First-principles data

crystal & observed & functional & density [g cm⁻³] & energy above the convex hull of competing phases [meV atom⁻¹] & cohesive energy of the solid [eV per atom] & density of states at the Fermi energy [per eV per atom] \\
\hline
C15 Al2La & density 4.74 g/cm³ (X-ray density) & GGA-PBE & 4.73 & -61 & 4.19 & 0.69 \\